Computed values

When Na2ZrGe2SO6 (space group P1) (far pair) is calculated with rev-vdW-DF2 (remark: doubtful: it includes the strain energy of another functional's geometry), the defect pairing energy (negative when pairing is favourable) is 0.574 eV.
We ran SOGGA on a (101) film of PtTe (about 14 Å thick) and found that its calculated band gap is 0.00 eV.
When a substitutional selenium impurity at the phosphorus site (SeP) (5-fold site) in La2Ir2Pt2P3 (space group I-4m2) (1 in 12) is calculated with PBEsol (remark: doubtful: it relaxed to a cell whose proportions differ from the given one's by over 8%), the substitution energy is 1.34 eV.
We ran HSE06 on the (010) surface of MnSbS2Cl (space group Pnma) (7.5 Å film) (remark: not the ground state) and found that its total magnetic moment per atom is 1.00 μB/atom.